DFT results

an independent-particle absorption spectrum (r2SCAN+rVV10, shifted to HSE06's gap) predicts that CaCuBO3 in P21/m has a birefringence at a wavelength of 589 nm of 0.328, a refractive index at 589 nm of 2.03 and a calculated blueshift of the optical absorption onset from the electronic band gap of 0.46 eV.
an independent-particle absorption spectrum (r2SCAN+rVV10, shifted to HSE06's gap) gives Rb6Zn2O5 in C2/m a birefringence at a wavelength of 589 nm of 0.106, a refractive index at 589 nm of 1.80 and a calculated blueshift of the optical absorption onset from the electronic band gap of 0.14 eV.
an independent-particle absorption spectrum (r2SCAN, shifted to HSE06's gap) gives NASICON-type NaTi2(AsO4)3 a birefringence at a wavelength of 589 nm of 0.001, a refractive index at 589 nm of 1.88 and a calculated blueshift of the optical absorption onset from the electronic band gap of 0.38 eV.
an independent-particle absorption spectrum (r2SCAN, shifted to HSE06's gap) predicts that α-NbO(PO4) has a birefringence at a wavelength of 589 nm of 0.099, a refractive index at 589 nm of 1.97 and a calculated blueshift of the optical absorption onset from the electronic band gap of 0.25 eV.